Within PBEsol, ordered SnS₀.₅Te₀.₅ [Pm] (ε_biax = +0.75% in the (010) plane) is found to have a longest S bond length in the first coordination shell of 2.727 Å and a perpendicular strain ε_⊥ along the (010) normal of -0.482 %.

Within PBE, MnFeGe₂ [P6/mmm] (remark: doubtful: it includes the strain energy of another functional's geometry) is found to have a formation energy from the elements of -0.10 eV/atom.

InGaZnO₄ [R3m] (ε_[0001] = -3%, uniaxial) was studied in LDA, where its unit cell dimension a equals 3.312 Å, its cell length c equals 24.72 Å, its mass per unit volume equals 6.658 g/cm³, its mean distance to the closest neighbouring atom equals 1.947 Å, its minimum first-shell distance around In equals 2.158 Å and its longest In bond length in the first coordination shell equals 2.172 Å. Experimentally, InGaZnO4 (R-3m) has a density of 6.1 g/cm³ (single crystal, epitaxial film, X-ray reflectivity).

Within GFN1-xTB (tight binding), Si₂CN₄ [Aea2] is found to have a calculated energy band gap of 3.82 eV.

Within PBE0@PBE, ordered Sn₀.₄Ge₀.₆S₀.₄Te₀.₆ [Cm] (ε_[010] = -0.8%, uniaxial) is found to have a calculated minimum direct band gap of 1.397 eV.

Pb₅C₄Ge [Imm2] was studied in PET-MAD-S 1.6 (machine-learned potential), where its formation energy from the elements equals 1.25 eV/atom.

Within PBE+U, Gd₆Ag₂₃Ge [Fm3̄m] is found to have a formation energy from the elements of -0.21 eV/atom.

Within GFN1-xTB (tight binding), fluorite-type CoSi₂ [Fm3̄m] (ε_biax = -1% in the (001) plane) (remark: without LO-TO splitting) is found to have a highest phonon wavenumber at q = 0 (without LO–TO splitting) of 346 cm^-1.

Within PET-OMAD-S (machine-learned potential), CdGeN₂ [R3m] is found to have a mean atomic volume of 13.4 Å³/atom.

Within WC, a 2D sheet of ZrSSe is found to have a calculated energy band gap of 0.56 eV.

Within PET-OMAD-S (machine-learned potential), ZrHf₂MoSi₈ [C222] is found to have a polycrystalline shear modulus in the Voigt-Reuss-Hill approximation of 101.5 GPa and a polycrystalline Young's modulus (Hill) of 246.7 GPa.

MgGa₂GeN₄ [I4̄] was studied in GLLB-SC, where its calculated minimum direct band gap equals 3.454 eV.

Within MACE-MPA-0 (machine-learned potential), SnSi₂ [P6/mmm] is found to have a mean atomic volume of 20.7 Å³/atom.

Within PBE, CuPt [P4/mmm] (at 6 GPa) is found to have a Fermi-surface average of v_F of 4.196 10⁵ m/s.

Within MACE-MPA-0 (machine-learned potential), Zr₅C₂N₃ [R3̄m] is found to have an elastic modulus C44 of 180.7 GPa, a Poisson's ratio (Hill) of 0.233, a speed of sound (longitudinal, polycrystalline) of 8.344 km/s, a transverse sound velocity v_t of the polycrystalline aggregate of 4.923 km/s and a θ_D from the mean sound velocity of 699.2 K.

YNbCS [R3m] (under an applied pressure of 6 GPa) was studied in PBEsol, where its calculated energy band gap equals 0.00 eV.

ordered W₀.₂₅Mo₀.₇₅O₃ [Pm] (ε_biax = +1.2% in the (001) plane) was studied in B3LYP, where its calculated minimum direct band gap equals 4.108 eV.

CuBr [Fm-3m] was studied in HSE03, where its calculated energy band gap equals 1.66 eV. As measured, CuBr (F-43m) has a band gap of 2.94 eV (298 K).

Ni2Si [Fm-3m] was studied in PBEsol, where its compression modulus equals 187 GPa. Experiment gives Ni2Si (Pbnm, Pnma) a bulk modulus of 147 GPa (third-order Birch-Murnaghan fit to 75 GPa, X-ray diffraction).

Within LDA, Al₂B₂N₃Sb [Cm] is found to have a formation energy from the elements of -0.81 eV/atom.

Within LDA, a 2D sheet of GeBiSbTe₄ is found to have a calculated minimum direct band gap of 0.545 eV.

Within PBE+D3(BJ), ZrPtSe₄ [P2/m] is found to have a formation energy from the elements of -0.76 eV/atom.

Ca₂Cr₂O₅ [Pbam] was studied in r2SCAN+rVV10 (remark: not the ground state), where its largest single-site spin moment (m_max) equals 2.288 μ_B.

A 2D sheet of HfSe₂ (biaxial in-plane strain ε = -0.8%) was studied in LDA, where its energy relative to the unstrained structure equals 1.589 meV per atom and its mean normal membrane stress (tension positive) equals -0.751 N/m.